When a substitutional Ti impurity at the La site (Ti_La) in A-type La₂O₃ (total magnetic moment 1 μB for q = +2 and 0 μB for q = +1) is calculated with HISS (remark: such values missed their lab check), the PL band width W(0 K) for electron capture by the +2 state is 0.48 eV.
We ran optB88-vdW//rev-vdW-DF2 on (CH₃)₂NNH₂(a) → CH₃N(CH₃)NH(a) + H(a) on the Pt(111) facet (remark: the same calculation in rev-vdW-DF2 missed its lab check) and found that its activation energy from the adsorbed reactant is 0.92 eV and its apparent activation energy relative to the gas-phase reactant is -0.84 eV.
We ran ωB97M-V/SMD//B3LYP-D4 on NH₂O⁻ attack on SiH₃-H in water leading to Si–H cleavage (3 extra explicit H2O, [etchant] = 1 M, associative pathway) (remark: this method missed its lab check; the change with temperature is unreliable) and found that its Gibbs free energy barrier at 80 °C (largest rise from the reactants or any preceding minimum) is 76.1 kJ/mol and its log₁₀(k_TST/s⁻¹) per bond (80 °C, [etchant] = 1 M) is 1.6.
We ran r2SCAN meta-GGA on the Au interstitial (Auᵢ) in zircon (ZrSiO₄) (in the lowest-energy configuration along its migration path) (remark: a rival form or path lies close; not checked against measurements) and found that its lowest of the three principal elastic dipole components, charge -1, Fermi level pinned to the VBM (positive = lattice dilation) is 16.0 eV, its intermediate principal value of the elastic dipole tensor (positive = expansive) for charge state -1, Fermi level at the VBM is 22.0 eV and its maximum principal elastic dipole, charge -1, E_F − E_VBM = 0 (positive for expansion) is 25.4 eV.
When an O atom (bonded to 2 Ga and 1 Zn; 2.97 Å from the defect) at an O vacancy (charge 0; the missing O was bonded to 1 In, 2 Ga and 1 Zn; nearest metals Ga at 1.5 Å, Zn at 1.8 Å, In at 2.3 Å, Ga at 2.8 Å and Zn at 3.1 Å) in amorphous In-Ga-Zn oxide (In:Ga:Zn = 1:4:1) is calculated with r2SCAN meta-GGA (remark: not checked against measurements; a learned potential made the glass; with the core hole its sign may differ), the initial-state oxygen 1s core-electron binding energy minus its mean value in the film without defects is 0.28 eV and the initial-state contribution to the O 1s binding energy shift, referenced to the same atom with no defect present is 0.19 eV.
When Ag at a substitutional site (Ag_C) in cubic C in #227 (total magnetic moment 1 μB for q = +2 and 2 μB for q = +1) is calculated with r2SCAN meta-GGA (remark: the spin is unsure; such values missed their lab check), the reorganization energy in charge state +2, from the optimized geometry of charge state +1 is 0.13 eV, the S (q = +2, from the q = +1 geometry) is 4.1, the effective vibrational energy ħΩ of the charge +2 state along the +2/+1 configuration coordinate is 31 meV, the reorganization energy in charge state +1, from the optimized geometry of charge state +2 is 0.15 eV, the S (q = +1, from the q = +2 geometry) is 4.2 and the effective vibrational energy ħΩ of the charge +1 state along the +2/+1 configuration coordinate is 34 meV.
We ran r2SCAN+rVV10//rev-vdW-DF2 on N₂H₄(ads) → NH₂NH(ads) + H(ads) on Ir(111) at a CO precoverage of 7.8 nm⁻² (1.03 nm² of surface per periodic cell) (remark: not checked against measurements; the layer rearranges into a higher form than its reference, and a lower one may exist) and found that its reaction energy with each species adsorbed separately is -0.14 eV.
When the W interstitial (Wᵢ) in corundum (Al₂O₃) (charge +2, spin 1, about S6 symmetry, nucleus: O with 4 Al at 1.81 to 1.98 Å, 4.47 Å from the atom with the most spin, mean of 6 alike) is calculated with r2SCAN on HSE06 geometries, the oxygen-17 quadrupole coupling constant (QCC) is 2.09 MHz and the spin-up minus spin-down electron count in the atom's Voronoi cell is 0.001 electrons.
We ran B3LYP-D4/C-PCM with no outer waters on aqueous [Ta(C5H8NO4)(OH)4(H2O)] (octahedral, singlet, ligand bound by 1 carboxyl O, protonated at amine N; ligand, in any protonation state: L-glutamate) and found that its oxygen–hydrogen bond length for the most positive hydrogen is 0.971 Å, its zero point energy E_ZP is 572.9 kJ/mol and its CN of Ta is 6.
We ran ωB97M-V//ωB97X-D3(BJ) on removal of one neutral NiPr₂ fragment from the free SbCl₂(NiPr₂)⁻ ion to leave SbCl₂⁻ (remark: not checked against measurements; a ground state's spin is unsure) and found that its dissociation energy at 0 K is 1.91 eV.
When the reaction CHOH* → CH* + OH* on Al-terminated D023-ZrAl3(110) is calculated with harmonic transition-state theory on rev-vdW-DF2 (remark: this method missed its lab check on barriers), the log10 k_fwd (s⁻¹) at 200 °C is 10.8, the log10 k_fwd (s⁻¹) at 300 °C is 11.0, the log10 k_fwd (s⁻¹) at 400 °C is 11.2 and the log10 of the reverse rate constant in s⁻¹ at 300 °C, per site at unit coverages is -8.5.
When one impact of a neutral 15 eV Ar atom on a-Si₃N₄ with F and NH (rearranged structure) (impinging along the normal, 0.1 Å off the middle of the widest gap between top atoms, lateral distances 0.24 Å to H sitting 1.7 Å below the top and 0.37 Å to N sitting 2.5 Å below the top, 0 K slab, depths referenced to the host's top atom (positive below, negative above)) is calculated with r2SCAN molecular dynamics (remark: the total energy wasn't well conserved; one trajectory, not a mean; a learned potential made the glass), the lattice kinetic energy of the slab at time 57.1 fs is 4.36 eV, the lattice kinetic energy of the slab at time 79.5 fs is 3.90 eV, the lattice kinetic energy of the slab at time 117.5 fs is 5.08 eV, the lattice kinetic energy of the slab at time 172.4 fs is 4.50 eV, the lattice kinetic energy of the slab at time 195 fs is 4.44 eV and the lattice kinetic energy of the slab at time 237.7 fs is 4.15 eV.